Calculated properties

Calculations on AuBiAs2 (C2/m) with DFT-r2SCAN yield an Au 5d partial density of states at the Fermi level per eV per Au atom of 0.13, a Bi 6s partial density of states at the Fermi level per eV per Bi atom of 0.023, a Bi 6p partial density of states at the Fermi level per eV per Bi atom of 0.55, an As 4s partial density of states at the Fermi level per eV per As atom of 0.038 and an As 4p partial density of states at the Fermi level per eV per As atom of 0.16.

With DFT-r2SCAN, we obtain for La₆Ir₄Pd (I4̄2m, No. 121) a La 5d partial density of states at the Fermi level per eV per La atom of 0.60, a La 4f partial density of states at the Fermi level per eV per La atom of 0.057, an Ir 5d partial density of states at the Fermi level per eV per Ir atom of 0.18 and a Pd 4d partial density of states at the Fermi level per eV per Pd atom of 0.11.

Calculations on BaCu₆P₄ (I4/mmm, No. 139) with DFT-r2SCAN yield a Ba 5d partial density of states at the Fermi level per eV per Ba atom of 0.24, a Cu 3d partial density of states at the Fermi level per eV per Cu atom of 0.24 and a P 3p partial density of states at the Fermi level per eV per P atom of 0.66.

Calculations on Rh₄GaSi₃ (R3, No. 146) with DFT-r2SCAN yield a Rh 4d partial density of states at the Fermi level per eV per Rh atom of 0.76, a Ga 4s partial density of states at the Fermi level per eV per Ga atom of 0.048, a Ga 4p partial density of states at the Fermi level per eV per Ga atom of 0.26 and a Si 3p partial density of states at the Fermi level per eV per Si atom of 0.29.